When an isolated neutral Ga–Ru atom pair (head-on approach along the lowest potential curve found, at the stated c.m. energy) is calculated with scalar-relativistic Hartree-Fock (remark: not checked against measurements), the internuclear separation at closest approach for E = 1 eV is 2.081 Å, the internuclear separation at closest approach for E = 3 eV is 1.878 Å, the internuclear separation at closest approach for E = 10 eV is 1.623 Å, the internuclear separation at closest approach for E = 30 eV is 1.372 Å, the internuclear separation at closest approach for E = 100 eV is 1.089 Å and the internuclear separation at closest approach for E = 300 eV is 0.843 Å.

When an isolated neutral Zn–Y atom pair (head-on approach along the lowest potential curve found, at the stated c.m. energy) is calculated with scalar-relativistic PBE0 (remark: not checked against measurements), the internuclear separation at closest approach for E = 1 eV is 2.248 Å, the internuclear separation at closest approach for E = 3 eV is 1.989 Å, the internuclear separation at closest approach for E = 10 eV is 1.658 Å, the internuclear separation at closest approach for E = 30 eV is 1.357 Å, the internuclear separation at closest approach for E = 100 eV is 1.058 Å and the internuclear separation at closest approach for E = 300 eV is 0.818 Å.

We ran scalar-relativistic r2SCAN on an isolated neutral H–Sb atom pair (head-on approach along the lowest potential curve found, at the stated c.m. energy) (remark: not checked against measurements) and found that its internuclear separation at closest approach for E = 1000 eV is 0.204 Å and its internuclear separation at closest approach for E = 3000 eV is 0.109 Å.

We ran scalar-relativistic LDA on an isolated neutral Ru–Os atom pair (head-on approach along the lowest potential curve found, at the stated c.m. energy) (remark: not checked against measurements; lacks spin-orbit coupling, which matters here) and found that its internuclear separation at closest approach for E = 1 eV is 1.621 Å, its internuclear separation at closest approach for E = 3 eV is 1.584 Å, its internuclear separation at closest approach for E = 10 eV is 1.496 Å, its internuclear separation at closest approach for E = 30 eV is 1.358 Å and its internuclear separation at closest approach for E = 100 eV is 1.156 Å.

When an isolated neutral V–Mn atom pair (head-on approach along the lowest potential curve found, at the stated c.m. energy) is calculated with scalar-relativistic PBE0 (remark: not checked against measurements), the internuclear separation at closest approach for E = 1000 eV is 0.507 Å and the internuclear separation at closest approach for E = 3000 eV is 0.3413 Å.

We ran scalar-relativistic ωB97M-V on an isolated neutral Be–O atom pair (head-on approach along the lowest potential curve found, at the stated c.m. energy) (remark: not checked against measurements) and found that its internuclear separation at closest approach for E = 1000 eV is 0.1801 Å and its internuclear separation at closest approach for E = 3000 eV is 0.0913 Å.

We ran scalar-relativistic r2SCAN on an isolated neutral O–V atom pair (head-on approach along the lowest potential curve found, at the stated c.m. energy) (remark: not checked against measurements) and found that its internuclear separation at closest approach for E = 300 eV is 0.554 Å, its internuclear separation at closest approach for E = 1000 eV is 0.3652 Å and its internuclear separation at closest approach for E = 3000 eV is 0.2258 Å.

When an isolated neutral Si–Ga atom pair (head-on approach along the lowest potential curve found, at the stated c.m. energy) is calculated with scalar-relativistic LDA (remark: not checked against measurements), the internuclear separation at closest approach for E = 1000 eV is 0.4716 Å and the internuclear separation at closest approach for E = 3000 eV is 0.3146 Å.

We ran scalar-relativistic ωB97M-V on an isolated pair of neutral In and Au atoms (lowest electronic state found, head-on collision, by centre-of-mass energy) (remark: not checked against measurements) and found that its internuclear separation at closest approach for E = 1 eV is 2.008 Å, its internuclear separation at closest approach for E = 3 eV is 1.923 Å, its internuclear separation at closest approach for E = 10 eV is 1.755 Å, its internuclear separation at closest approach for E = 30 eV is 1.542 Å, its internuclear separation at closest approach for E = 100 eV is 1.271 Å and its internuclear separation at closest approach for E = 300 eV is 1.013 Å.

We ran scalar-relativistic r2SCAN on an isolated neutral Mn–Sb atom pair (head-on approach along the lowest potential curve found, at the stated c.m. energy) (remark: not checked against measurements) and found that its internuclear separation at closest approach for E = 1000 eV is 0.614 Å and its internuclear separation at closest approach for E = 3000 eV is 0.4376 Å.

When an isolated neutral Si–Mn atom pair (head-on approach along the lowest potential curve found, at the stated c.m. energy) is calculated with scalar-relativistic MP2 (remark: not checked against measurements; less sure, as one determinant describes the pair poorly), the internuclear separation at closest approach for E = 10 eV is 1.387 Å and the internuclear separation at closest approach for E = 30 eV is 1.145 Å.

We ran scalar-relativistic LDA on an isolated neutral Se–Au atom pair (head-on approach along the lowest potential curve found, at the stated c.m. energy) (remark: not checked against measurements) and found that its internuclear separation at closest approach for E = 1000 eV is 0.690 Å and its internuclear separation at closest approach for E = 3000 eV is 0.508 Å.

When an isolated pair of neutral F and Re atoms (lowest electronic state found, head-on collision, by centre-of-mass energy) is calculated with scalar-relativistic ωB97M-V (remark: not checked against measurements; lacks spin-orbit coupling, which matters here), the internuclear separation at closest approach for E = 1 eV is 1.451 Å, the internuclear separation at closest approach for E = 3 eV is 1.404 Å, the internuclear separation at closest approach for E = 10 eV is 1.278 Å, the internuclear separation at closest approach for E = 30 eV is 1.111 Å and the internuclear separation at closest approach for E = 100 eV is 0.893 Å.

When an isolated neutral Cu–In atom pair (head-on approach along the lowest potential curve found, at the stated c.m. energy) is calculated with scalar-relativistic CCSD(T) (remark: not checked against measurements; less sure, as one determinant describes the pair poorly), the internuclear separation at closest approach for E = 100 eV is 1.103 Å.

We ran scalar-relativistic ωB97M-V on an isolated pair of neutral He and Cl atoms (lowest electronic state found, head-on collision, by centre-of-mass energy) (remark: not checked against measurements) and found that its internuclear separation at closest approach for E = 1 eV is 1.713 Å, its internuclear separation at closest approach for E = 3 eV is 1.405 Å, its internuclear separation at closest approach for E = 10 eV is 1.053 Å, its internuclear separation at closest approach for E = 30 eV is 0.760 Å, its internuclear separation at closest approach for E = 100 eV is 0.531 Å and its internuclear separation at closest approach for E = 300 eV is 0.3494 Å.

When an isolated pair of neutral Mn and La atoms (lowest electronic state found, head-on collision, by centre-of-mass energy) is calculated with scalar-relativistic PBE0 (remark: not checked against measurements), the internuclear separation at closest approach for E = 1 eV is 1.814 Å, the internuclear separation at closest approach for E = 3 eV is 1.691 Å, the internuclear separation at closest approach for E = 10 eV is 1.507 Å, the internuclear separation at closest approach for E = 30 eV is 1.303 Å, the internuclear separation at closest approach for E = 100 eV is 1.063 Å and the internuclear separation at closest approach for E = 300 eV is 0.849 Å.